Simulation summary

According to DFT (PBE), TiBrCl (P4/nmm) has a lattice constant a of 4.579 Å, a lattice constant c of 6.455 Å, a density of 4.005 g/cm³, a mean distance to the nearest neighbour of 2.790 Å and a shortest distance between two atoms of 2.766 Å. At the DFT (PBEsol) level, the (010) surface plane of NbW₂MoSi₈ (Cmmm) (4.0 Å film) shows a density of states within about 0.2 eV of the Fermi level of 1.077 states/eV per atom. At the DFT (PBE) level, Vac_Te× (site 2 of 3) in a sheet of Bi₄SeTe₅ (20-atom cell) shows a calculated widest gap near the Fermi level of 0.488 eV and a calculated gap between filled and empty levels of 0.488 eV. At the rigid-ion Morse (force field) level, the (11-20) surface plane of MgZnO₂ (P-6m2) (5.2 Å film) shows a surface energy of 1.2 J/m². At the DFT (PBE) level, Vac_Sb× (site 2 of 4) in Ga₂Al₃Sb₄As (Cm) (30-atom cell) shows a mean outward shift of the defect site's first shell of neighbours of -0.352 Å and a largest shift of a host atom of 0.380 Å. At the DFT (PBEsol) level, Y₃Se₂S (Immm) shows a mean distance from Se to its 6 nearest neighbours of 2.855 Å. According to DFT (PBE), TaTiAl8 (P2/m) has a calculated band gap of 0.0 eV. At the DFT-LDA level, Sb_Ge in melilite-type Ba₂ZnGe₂O₇ (1 in 4) shows a net spin moment of the cell of 1 μB and a largest spin moment on one atom of 0.146 μB. According to DFT (PBE), Vac_Ga× (site 1 of 2) in InGa₂As₃ (P3m1) (24-atom cell) has a calculated gap between filled and empty levels of 0.000 eV. According to DFT-LDA, the (010) surface plane of yttrium hafnate (Y₂Hf₂O₇) (C2/m) (14.1 Å film) has an electron affinity of 2.1 eV. At the rigid-ion Morse (force field) level, the (001) surface of ZrTiO4 (P2/c) (5.1 Å film) shows a surface energy of 1.4 J/m². At the DFT (PBE) level, CoNiB (Ima2) shows a formation energy of -0.2 eV per atom. According to MACE-MPA-0 (machine-learned potential), In₂Ga₂MgCdO₈ (Cm) has a transverse speed of sound in a polycrystal of 2.801 km/s and an elastic Debye temperature of 401.6 K. According to DFT (PBEsol), the (110) surface of HfZrCN (P4/mmm) (6.9 Å film) has a work function of 3.0 eV. At the PET-MAD-S 1.6 (machine-learned potential) level, CuSn₄ (Ccce) (remark: doubtful) shows a bulk modulus of 58 GPa. At the r2SCAN meta-GGA level, the (11-20) surface plane of Ga₂Al₃As₅ (Cm) (4.0 Å film) shows a surface energy of 0.6 J/m². At the DFT (PBEsol) level, Ti₂SiGe (P2₁/m) shows a volume of 15 Å³ per atom. At the r2SCAN meta-GGA level, the (110) surface of Hf3TiC2N2 (P4mm) (11.4 Å film) shows a density of states within about 0.2 eV of the Fermi level of 0.224 states/eV per atom. At the DFT (PBE) level, Vac_Te× (6-fold site) in GeSb₂Se₂Te₂ (R3m) (28-atom cell, from the pure elements) (remark: doubtful: it includes the strain energy of another functional's geometry) shows a formation energy of 1.5 eV. At the DFT-LDA level, the (100) surface plane of rutile germania (P4₂/mnm) (9.0 Å film) shows a surface energy of 1.4 J/m². According to SevenNet-l3i5+D3(BJ) (machine-learned potential), ScInAl2O6 (R3) has a transverse speed of sound in a polycrystal of 4.334 km/s and an elastic Debye temperature of 665.0 K. According to DFT (PBEsol), Bi₂Sb₂STe₅ (Cm) has a lattice constant a of 20.20 Å, a lattice constant b of 4.256 Å, a lattice constant c of 7.355 Å, a density of 7.049 g/cm³, a mean distance to the nearest neighbour of 2.931 Å and a β of the conventional cell of 97.15 °. According to DFT (PBEsol), In₃AlGaAs₅ (Cm) has a formation energy of -0.3 eV per atom. According to r2SCAN meta-GGA, an atomically thin sheet of germanium monotelluride (GeTe) has an electron affinity of 3.4 eV.